r²SCAN+rVV10//rev-vdW-DF2 gives the reaction MoF5(g) + 17/12 Si3H8(g) → MoSi2(s) + 1/4 SiF4(g) + 2 SiF2(g) + 17/3 H2(g) (remark: this method missed its lab check, putting depositions too far uphill) an electronic reaction energy of -4.35 eV, a reaction free energy with each gas at 1 bar (200 °C) of -7.37 eV, a reaction free energy with each gas at 1 bar (300 °C) of -7.93 eV and a reaction free energy with each gas at 1 bar (400 °C) of -8.49 eV.
r²SCAN on HSE06 geometries gives Si-site Ge next to Si-site Mg in α-quartz SiO2 in P3221 (charge -1, spin 1/2, about C1 symmetry, nucleus: O with 1 Ge at 1.74 Å and 1 Mg at 1.97 Å, with the most spin) (remark: HSE06, which gave the structure, may spread the hole too far; in a test radical the isotropic part was over 25% off the all-electron value) an isotropic ¹⁷O hyperfine coupling a of -61.0 MHz and an axial ¹⁷O hyperfine coupling b (A∥ = a + 2b) of -76.1 MHz.
B3LYP-D4/C-PCM gives the first activated complex in the wet oxidation of the Si-Si bond of silicon cluster Si(OH)3-SiH2OH by H2O2 in aqueous solution (3 further explicit waters, etchant at 1 mol/L, multistep oxidation; at this point: Si-O forms and 2 H transfers) a Si-Si distance (bond to the leaving group) of 2.355 Å, a magnitude of the imaginary frequency of 308 cm-1, a Si-O distance (forming bond) of 1.935 Å and an angle between the forming bond and the bond to the leaving group of 83 degrees.
DD-PBE0 on HSE06 geometries gives Ca on Hf's site next to W on Hf's site in monoclinic HfO2 in P21/c (charge -1, spin 1/2, about C1 symmetry, nucleus: O with 1 W at 1.94 Å and 2 Hf at 2.14 to 2.16 Å, 1.94 Å from the atom with the most spin) an isotropic ¹⁷O hyperfine coupling a of 3.18 MHz, an axial ¹⁷O hyperfine coupling b (A∥ = a + 2b) of -5.15 MHz, a quadrupole coupling eQVzz/h of ¹⁷O of -2.66 MHz and a net spin on the atom (in its Voronoi cell) of 0.030 electrons.
PBEsol (partly with r²SCAN force constants) + T-matrix and Boltzmann transport gives Ni in an interstitial position in 3C-SiC (charge +1, 1 unpaired electron, no free-carrier scattering, 1e20 defects/cm³) (remark: the same calculation in r2SCAN missed its lab check on dopants that give free carriers; the defect's scattering is probably a little low; leaves out scattering by the defect's spin or reorientation; may not be converged in the phonon mesh; sensitive to a small gap between the defect's levels) a lattice thermal conductivity at 300 K (free paths limited by boundaries to 20 nm) of 29.2 W/(m K), a lattice thermal conductivity at 300 K (free paths limited by boundaries to 100 nm) of 62.4 W/(m K) and a lattice thermal conductivity at 300 K (free paths limited by boundaries to 1000 nm) of 97.3 W/(m K).
HSE06 on r²SCAN geometries predicts that an H atom (neighbours Ga at 1.67 Å (which has 4 O); nearest O at 2.43 and 2.56 Å) at an O vacancy holding one H (charge 0; as H on metal; the missing O was bonded to 1 In, 2 Ga and 1 Zn; nearest metals Ga at 1.9 Å, Zn at 2.1 Å, Ga at 2.5 Å, In at 2.7 Å and Ga at 3.3 Å) in amorphous In-Ga-Zn-O (In:Ga:Zn = 2:3:1) (remark: a learned potential made the glass; it may ionize in a larger cell; this form is never the stable one in HSE06) has a net s spin on the atom (in its PAW sphere) of 0.006 electrons.
r²SCAN gives decohesion between adjacent (100) planes in ScN in Fm-3m (cut between atomic planes 2.25 Å apart, with Sc and N outermost on both sides) a rigid separation energy (at a rigid opening of 1.4 Å) of 2.187 J/m², a rigid separation energy (at a rigid opening of 1.9 Å) of 2.486 J/m², a rigid separation energy (at a rigid opening of 2.6 Å) of 2.665 J/m², a rigid separation energy (at a rigid opening of 3.6 Å) of 2.742 J/m² and a rigid separation energy (rigidly separated, far apart) of 2.763 J/m².
HSE06 predicts that O-site Cl next to Zr-site Y in monoclinic ZrO2 in P21/c (charge -1, spin 1/2, on the O site with 3 Zr at a mean 2.09 Å, about C1 symmetry, nucleus: Cl with 2 Zr at 2.44 to 2.46 Å, 3 O at 2.62 to 2.75 Å and 1 Y at 2.67 Å, part of the defect, 2.46 Å from the atom with the most spin) has a net spin on the atom (in its Voronoi cell) of 0.014 electrons, a net p spin on the atom (in its PAW sphere) of -0.003 electrons and a net d spin on the atom (in its PAW sphere) of 0.004 electrons.
r²SCAN + one-dimensional multiphonon theory with HSE06 coupling gives Si-site Fe in Si2N2O in Cmc21 (net spin 4 μB at charge 0 and 5 μB at charge -1) (remark: from an extrapolated curve; near or past the s-wave limit, so it only shows fast capture; such values missed their lab check badly, and real capture can be far faster) a direct multiphonon capture cross-section at 300 K (hole capture at charge -1) of 1.3e-13 cm².
PBEsol on rescaled r²SCAN geometries gives the substitutional Al-S pair (both on Ru sites) in Ru in P63/mmc (96-site supercell) (remark: not checked against measurements; the interaction reaches far, so further shells and periodic images may matter; only an order of magnitude, with no vibrational entropy) a log10 of the equilibrium pairing constant (the pairs' concentration over the product of the lone atoms', all per host atom, in dilute solution at 100 °C) of 5.1 and a log10 of the equilibrium pairing constant (the pairs' concentration over the product of the lone atoms', all per host atom, in dilute solution at 400 °C) of 3.1.
HSE06 on r²SCAN+rVV10 geometries gives a self-standing CeO2(100) film of 4 cationic layers derived from the bulk Fm-3m fluorite structure (bare) (remark: not checked against measurements) a surface energy (mean of both faces) of 1.49 J/m², an energy relative to the bulk cubic (fluorite, Fm-3m) phase of 682.2 meV per cation and a magnitude of the difference between its faces' vacuum levels of 0.01 eV.
B3LYP-D4/C-PCM predicts that the B-O bond-breaking step in the etching of borosilicate glass by aqueous H3PO4 + H3O⁺ (cluster model B(OH)F-OSi(OH)3) (3 further explicit waters, etchant at 1 mol/L, its parts already together, associative path) (remark: this method missed its lab check) has a Gibbs energy rise at 25 °C (between the two points that set ωB97M-V's barrier) of 35.4 kJ/mol.
r²SCAN+rVV10 gives the etch step Cl2(g) → Cl (on 1 In and 1 O) + Cl (on 2 In), with the surface's In-O parted (Cl2 breaking its Cl-Cl bond) on clean (111) face of In2O3 in the bixbyite structure (1.78 nm² cell) a Cl-Cl distance at the transition state (a bond that the reaction breaks) of 2.35 Å.
HSE06 predicts that Ag in an interstitial position in α-quartz GeO2 (with the pure elements as reservoirs) (remark: a lower state may be missing; not checked against measurements) has a formation energy with Fermi level in mid gap of 1.05 eV, a most stable charge with Fermi level in mid gap of 1 e, a formation energy with Fermi level at valence band top (charge +2) of -2.64 eV, a formation energy with Fermi level at valence band top (charge +1) of -1.74 eV and a formation energy with Fermi level at valence band top (charge 0) of 3.72 eV.
r²SCAN predicts that a Zn atom (bonded to 4 O; 2.86 Å from the defect) at an O vacancy holding two H (charge +2; as one H on metal and a hydroxyl; the missing O was bonded to 3 Ga; nearest metals Ga at 1.5 Å, Zn at 2.9 Å, Ga at 3.0 Å, Ga at 3.0 Å and Ga at 3.0 Å) in amorphous In-Ga-Zn-O (In:Ga:Zn = 1:4:1) (remark: such values missed their lab check; a learned potential made the glass; includes a lasting rearrangement of the glass) has a quadrupole coupling C_Q of ⁶⁷Zn of 8.7 MHz and a field-gradient asymmetry η of 0.12.
LAK on r²SCAN geometries gives an O atom (bonded to 2 In and 1 Ga; 3.48 Å from the defect) at interstitial H (charge -1; as H on metal; nearest metals Ga at 1.8 Å, In at 1.9 Å, In at 3.0 Å, In at 3.6 Å and In at 3.7 Å) in indium gallium oxide (amorphous, 1 In per 1 Ga) (remark: such values missed their lab check; a learned potential made the glass; usually not the lowest form at this charge; includes a lasting rearrangement of the glass; the sign means little, as η is near 1) a quadrupole coupling C_Q of ¹⁷O of -3.96 MHz.
LAK on r²SCAN geometries gives a Ga atom (bonded to 4 O; to 5 O without the defect; 3.47 Å from the defect) at interstitial H (charge +1; as a hydroxyl; nearest metals Zn at 2.4 Å, Zn at 2.5 Å, Ga at 2.6 Å, Zn at 2.7 Å and Ga at 3.0 Å) in gallium zinc oxide (amorphous, 2 Ga per 1 Zn) (remark: such values missed their lab check; a learned potential made the glass; includes a lasting rearrangement of the glass) a quadrupole coupling C_Q of ⁷¹Ga of -8.4 MHz.
r²SCAN gives interstitial H (charge -1) in indium zinc oxide (amorphous, 1 In per 3 Zn) (remark: not checked against measurements; a learned potential made the glass; without the cell's charged background, about 0.2 eV higher per unit of positive charge; with the core hole its sign may differ; some sites may ionize in a larger cell; some sites aren't minima in HSE06; some sites include a lasting rearrangement of the glass; most sites probably have a lower form) an initial-state O 1s binding-energy shift (averaged over the O within 4 Å of the defect, relative to the same atoms without it, mean over 28 sites) of -0.10 eV, an initial-state O 1s binding-energy shift (averaged over the O within 4 Å of the defect, relative to the same atoms without it, lowest of 28 sites) of -0.20 eV and an initial-state O 1s binding-energy shift (averaged over the O within 4 Å of the defect, relative to the same atoms without it, highest of 28 sites) of 0.08 eV.
r²SCAN predicts that 4H-SiC (P63mc) with Be on 6.25% of the C sites (3.0×10²¹ cm⁻³) (periodic array of neutral dopants, site beside 4 Si (quasi-cubic), at the undoped r2SCAN lattice, site symmetry 3m, no spin-orbit coupling) (remark: not checked against measurements; another form is close in energy, and other methods may prefer it; the valence band edge is ill-defined) has a calculated mean energy of the second-lowest majority-spin impurity band in the gap (above the valence band edge) of 0.86 eV, a calculated bottom of the second-lowest majority-spin impurity band in the gap (above the valence band edge) of 0.41 eV, a calculated top of the second-lowest majority-spin impurity band in the gap (above the valence band edge) of 2.05 eV, a filling of the second-lowest majority-spin impurity band in the gap of 81 %, a share on Be of the second-lowest majority-spin impurity band in the gap of 29 % and a share on Be's neighbors of the second-lowest majority-spin impurity band in the gap of 31 %.
RPBE//rev-vdW-DF2 gives the reaction Co(tmeda)Cl2* → Co(CH3N(CH2)CH2CH2N(CH3)CH3)Cl2* + H* on Si-terminated CoSi2(111) precovered with 6.1 I per nm² (1.49 nm² cell, tmeda: tetramethylethylenediamine) (remark: the layer rearranges into a higher form than its reference, and a lower one may exist; the search may have missed a lower arrangement of the layer; the barrier may be too low, as DFT didn't follow the whole path; the clean surface was searched harder than the layer; it binds differently on the clean surface) an energy of the transition state less that on the clean surface, both relative to the gas of 2.62 eV.
PBE0-D3(BJ)//ωB97X-D3(BJ) predicts that the gas-phase reaction Ru(chd)(CO)2 + Si(OH)2(OSiH3)2 → RuH(OSi(OH)(OSiH3)2)(chd)(CO)2 (second reactant: a molecular model of a geminal silanol; surface modeled: silica; chd: 1,3-cyclohexadiene) (remark: not checked against measurements; the new group bends back onto the metal, which a surface may not allow) has a reaction enthalpy at 298 K of -43.2 kJ/mol.
HSE06 predicts that an N vacancy with added 2 H near the interface of Al2O3 on GaN(0001) (6.2 Å into the GaN from interface 2, the N face, (000-1), of GaN against Al2O3) (remark: one site in one model; the passivant doesn't stay bonded at the defect; this method missed its lab check) has a transition level above valence band of GaN (+3/+1) of 0.86 eV.
harmonic transition-state theory on RPBE//rev-vdW-DF2 predicts that the reaction Al(iPr-amd)I2* → AlI2* + iPr-amd* on Al/Cu-terminated θ-CuAl2(101) (iPr-amd: N,N'-diisopropylacetamidinate) has a log10 of the backward rate constant in s⁻¹ (300 °C, per site at unit coverages) of 9.0 and a log10 of the reaction probability per collision from the gas (300 °C) of -15.9.
harmonic transition-state theory on r²SCAN+rVV10//rev-vdW-DF2 gives SiH2Cl2(ads) → SiH2Cl(ads) + Cl(ads) on TaSi2(10-12) (Si termination, Br precoverage 7.9 nm⁻²) (1.53 nm² cell) (remark: the same calculation in rev-vdW-DF2 missed its lab check on clean surfaces' barriers; the surface itself rearranges; an adsorbed state may be short-lived; it may split as it lands; the layer has a lower arrangement that the search missed; the layer rearranges into a higher form than its reference, and a lower one may exist; may include a further rebuilding of the surface; only an estimate, as no saddle converged) a log10 of the forward rate constant in s⁻¹ (200 °C) of -15.7, a log10 of the forward rate constant in s⁻¹ (300 °C) of -11.2 and a log10 of the forward rate constant in s⁻¹ (400 °C) of -7.9.